Calculations on a VNbC(010) slab (space group No. 12) (slab thickness = 4.5 Å) with PBEsol yield a surface energy of 3.16 J/m2. With PET-OMAD-S (machine-learned potential), we obtain for the neutral Ge vacancy (9-fold site) in Pt2Ca3Ge3 (space group No. 11) (supercell size: 32 atoms, reference: pure elements) a formation energy of 1.89 eV. With vdW-DF2, we obtain for Ni2Pt2CoSi4 (space group No. 156) a density of states within about 0.2 eV of the Fermi level of 0.460 states/eV per atom. With HISS, we obtain for an UNa2O3(010) slab (space group No. 12) (slab thickness = 10.2 Å) a magnetic moment of 0.33 μB/atom. With r²SCAN+SOC, we obtain for In on the Mo site in Al5Mo (space group No. 167) (1 out of 8) a density of states within about 0.4 eV of the Fermi level of 0.330 states/eV per atom. Calculations on Lu on the La site in RuLaGeSi2 (space group No. 107) (1 out of 9) with PBEsol yield a density of states within about 0.4 eV of the Fermi level of 0.368 states/eV per atom. With PBEsol, we obtain for a Sc2KRbAs2O(100) slab (space group No. 107) (slab thickness = 4.3 Å) an ionization potential of 2.41 eV. Calculations on a Rh2Mg2Sr(100) slab (space group No. 127) (slab thickness = 7.8 Å) with optB88-vdW yield a density of states within about 0.2 eV of the Fermi level of 0.669 states/eV per atom. With PBEsol, we obtain for Hf4O2N3 (space group No. 8) a formation energy of -2.34 eV/atom. With PBEsol, we obtain for Al3PtCo2Zr3 (space group No. 189) a formation energy of -0.73 eV/atom. With r2SCAN, we obtain for a GaZn2La3(100) slab (space group No. 65) (slab thickness = 7.8 Å) a surface energy of 0.84 J/m2. Calculations on a neutral Ni-on-Cu antisite defect in CuNiRu (space group No. 156) (supercell size: 27 atoms, reference: pure elements) with PET-OMat-S (machine-learned potential) yield a formation energy of -0.03 eV.